First-principles data

Q: What does DFT-LDA give for the (100) surface of TaW (Cmmm) (6.4 Å film)?
A: The calculated band gap is 0.00 eV.